First-principles data

ZnPbO2 (P4mm), -3% uniaxial strain along [100] / rev-vdW-DF2 / unit cell dimension c 4.076 Å / ρ_calc 7.737 g/cm³ / mean distance to the closest neighbouring atom 2.109 Å / minimum first-shell coordination distance d_min of O 1.993 Å / maximum first-shell bond length around oxygen 2.078 Å / ⟨ε⊥⟩ 1.471 %
Ti2PtNiSi2 (Pmn21) / SevenNet-l3i5 (machine-learned potential) / formation energy -0.94 eV per atom
Gd12Co6Pb (Im-3) / PBE+U / net spin moment 4.47 μ_B/atom
ZrPN3 (Amm2) / DFT-r2SCAN / GH 63.20 GPa / Hill Young's modulus EH 169.2 GPa / Poisson's ratio from the Hill-averaged bulk and shear moduli 0.338 / vL (polycrystal) 8.300 km/s / speed of sound (shear waves, polycrystal) 4.102 km/s
ordered Hf0.25Ti0.75O2 (Cmmm), +1.5% biaxial strain parallel to (010) / DFT-PBE (remark: doubtful) / conduction-band effective mass 1.08 m_e
HgPbSeTe (R3m) / DFT-PBE (remark: without LO-TO splitting) / maximum zone-center phonon frequency (no LO-TO splitting) 136 cm^-1
La3ScN (Pm-3m) / DFT-r2SCAN (remark: doubtful: it includes the strain energy of another functional's geometry) / formation energy -0.59 eV per atom
Nb2Cd3P4 (P-43m) / DFT (LDA) / electronic density of states near the Fermi level (within about 0.2 eV) 0.670 states/eV per atom
MgTlH3 (Pm-3m), +1% biaxial strain in the (110) plane / DFT-PBE (remark: without LO-TO splitting) / maximum zone-center phonon frequency (no LO-TO splitting) 1092 cm^-1
MgAl (R-3m), +1% uniaxial strain along [1-100] / DFT-PBE / electronic density of states near the Fermi level (within about 0.2 eV) 0.382 states/eV per atom / avg. Fermi velocity vF 12.79 10⁵ m/s / elastic strain energy 0.441 meV/atom / applied uniaxial stress (σ > 0 for tension) 0.729 GPa
Rh5B4 (P63/mmc), +2% [11-20] uniaxial strain, lateral dimensions fixed / DFT-PBEsol / electronic density of states near the Fermi level (within about 0.4 eV) 0.337 states/eV per atom / elastic strain energy 5.048 meV/atom / applied uniaxial stress (σ > 0 for tension) 7.569 GPa
Mg4Zn3O7 (C2/m), C2/m ordered phase, 52% dissimilar pairs / DFT-PBEsol / calculated bandgap 2.25 eV
TiVGe2Si2 (C2) / DFT-r2SCAN (remark: doubtful: it includes the strain energy of another functional's geometry) / formation energy -0.32 eV per atom
PbSnO2, two-dimensional (2D) nanosheet, ε_biax = +1.6% in plane / SevenNet-l3i5 (machine-learned potential) / elastic strain energy 3.371 meV/atom / mean normal membrane stress (tension positive) 0.835 N/m
Ca2HfO4 (Pbam) / BLYP / directional harmonic mean hole mass ⟨1/mh*⟩⁻¹ 1.496 m_e
ordered W0.25Mo0.75S1.5Se0.5 (P3m1), +1% biaxial strain parallel to (0001) / PBE+D3(BJ) / atomic volume 18.1 A^3/atom
HfZrN (Cmmm), +1% strain applied along the [010] axis / DFT-r2SCAN (remark: without LO-TO splitting) / maximum zone-center phonon frequency (no LO-TO splitting) 549 cm^-1
BaFe4Sn2 (I4/mcm) / DFT-PBE / calculated Eg sampled on the k-grid (possibly larger than the full-zone gap, set to 0 when less than 0.1 eV) 0.00 eV
orthorhombic NiGe (Pnma), +1.5% biaxial strain in the (001) plane / vdW-DF / electronic density of states near the Fermi level (within about 0.2 eV) 0.314 states/eV per atom
LiPd4CuAl2 (R-3m), on the lattice of LiPd4AgAl2 / DFT-PBE / electronic density of states near the Fermi level (within about 0.2 eV) 0.423 states/eV per atom
ordered Ba0.5Ca0.5MnO3 (Fm-3m) / PET-OMat-S (machine-learned potential) (remark: not the ground state; without LO-TO splitting) / maximum zone-center phonon frequency (no LO-TO splitting) 576 cm^-1
Ga4Al4N7As (Pm), at 1.5 gigapascals / DFT-PBE / atomic volume 12.3 A^3/atom
Mg2LaTaO6 (R-3) / PW91 / formation energy -3.09 eV per atom
ordered Al0.75In0.25N (R-3m), at 20 gigapascals / DFT-PBEsol / atomic volume 8.7 A^3/atom